| Crystal | Space group | System | Functional | Remark | Result |
|---|---|---|---|---|---|
| alpha-quartz GeO2 | No. 152 | fluorine–yttrium complex (FO–YGe), -1 charge state, S = 1/2, symmetry close to C1 | hybrid DFT (HSE06) | this charge is never the stable one | total fluorine spin population 0.13 electrons; total germanium spin population 0.49 electrons; total oxygen spin population 0.34 electrons; total yttrium spin population 0.04 electrons |
| m-ZrO2 | - | fluorine–scandium complex (FO–ScZr), charge state +1, total spin 1/2, O site with CN = 3 (avg. O–Zr 2.09 Å), point group ≈ C1 | hybrid DFT (HSE06) | - | total fluorine spin population 0.01 electrons; total oxygen spin population 1.03 electrons; total scandium spin population -0.01 electrons; total zirconium spin population -0.03 electrons |